Formula & Case & Method & Remark & Absolute IR intensity A per cell (E-field perpendicular to the surface) [km/mol] \\
\hline
α-cristobalite SiO$_2$(101) surface with 4.9 single silanol groups per nm² & band of the antisymmetric Si-O stretch of O bonded to two Si (one mode per cell) at the reacting site after the step O-H* + Si(nPr)(OMe)3 → O-Si(nPr)(OMe)2* + MeOH, 1.6 nm² supercell & r2SCAN+rVV10 & not checked against measurements; the product may have lower forms & 220 \\
bare AlN(10-10) & band of the umbrella of CH3 bonded to Si (mixed with the umbrella of CH3 bonded to Al and Si; 2 modes per cell) at the reacting site after the step SiMe3(NMe2) → SiMe3* + NMe2*, 0.9 nm² supercell & r2SCAN+rVV10 & not checked against measurements; the product may have lower forms & 12 \\
hydroxylated monoclinic HfO2(001), with 7.6 bridging OH per nm² & band of the symmetric Si-C stretch of CH3 bonded to Si (one mode per cell) at the reacting site after the step O-H* + SiMe3(NMe2) → O-SiMe3* + HNMe2, 1.1 nm² cell & rev-vdW-DF2 & not checked against measurements; the product may have lower forms & 0.0 \\
β-Si3N4(0001) with 6.0 NH2 and 6.0 NH per nm² & band of the antisymmetric N-C stretch of CH3 bonded to N (mixed with the rock of CH3 bonded to N; one mode per cell) at the reacting site after the step N-H* + HfCp(NMe2)3 → N-Hf(C5H5)(NMe2)2* + HNMe2, 1.5 nm² cell & rev-vdW-DF2 & not checked against measurements; the product may have lower forms & 22 \\
H-covered Ge(001)-2×1, with its top layer of Si & band of the bend of H bonded to two Si (the lower in wavenumber of 2 such; one mode per cell) at the reacting site after the step H* + H* → H2(g) (with both atoms from the first of two neighbouring top atoms that aren't dimerised (SiH-H and SiH-H); each site atom also has an outer H), 2.6 nm² supercell & rev-vdW-DF2 & not checked against measurements; the product may have lower forms & 0.0 \\
clean Si(001)-2×1 & band of the Si-H stretch of SiH3 bonded to Si (the lower in wavenumber of 2 such; one mode per cell) at the reacting site after the step Si2H6(g) → Si2H5* + H* (at the two atoms of one dimer (bare Si and bare C)), 2.4 nm² cell & rev-vdW-DF2 & not checked against measurements; the product may have lower forms & 17 \\
otherwise H-covered 3C-SiC(001)-2×1 & band of the Si-H stretch of SiH bonded to two C and Si (one mode per cell) at the reacting site after the step C2H2(g) → C2H2* (at the two atoms of one dimer (bare Si and bare Si)), 1.5 nm² supercell & rev-vdW-DF2 & not checked against measurements; the product may have lower forms & 14 \\
clean Si0.75Ge0.25(001)-2×1 & band of the scissor of SiH2 bonded to Si (mixed with the scissor of SiH2 bonded to two Si; one mode per cell) at the reacting site after the step Si2H6(g) → Si2H5* + H* (at the two atoms of one dimer (bare Si and bare Si)), 2.4 nm² supercell & PBEsol & not checked against measurements; the product may have lower forms & 1.8 \\
hydroxylated (0001) surface of α-Al$_2$O$_3$ at a bridging OH coverage of 15.3 nm⁻² & band of the bend of OH bonded to two Al and Hf (the higher in wavenumber of 2 such; 2 modes per cell) at the reacting site before the step O-H* + O-HfCl3* → (O)2HfCl2* + HCl (earlier: HfCl4 binds at O-H and loses Cl as HCl), 1.4 nm² supercell & rev-vdW-DF2 & not checked against measurements & 100 \\
bare Ru(0001) & band of the C-H stretch of CH3 bonded to N (the 5th highest in wavenumber of 5 such; one mode per cell) at the reacting site after the step Hf(NMe2)4 → Hf(NMe2)3* + NMe2*, 1.0 nm² cell & PBEsol & not checked against measurements; the product may have lower forms & 0.0 \\
hydroxylated bixbyite In$_2$O$_3$(111) slab carrying 3.4 bridge-bonded OH per nm² & band of the O-H stretch of weakly hydrogen-bonded OH bonded to three In (the lower in wavenumber of 2 such; one mode per cell) at the reacting site after the step O-H* + HfCl4 → O-HfCl3* + HCl, 1.8 nm² supercell & r2SCAN+rVV10 & not checked against measurements; the product may have lower forms & 140 \\
hydroxylated MgO(111), with 13.1 bridging OH per nm² & band of the bend of OH bonded to three Mg and Mo (the lower in wavenumber of 2 such; one mode per cell) at the reacting site after the step O-H* + MoO2Cl2 → O-MoO2Cl* + HCl, 0.9 nm² supercell & PBEsol & not checked against measurements; the product may have lower forms & 0.0 \\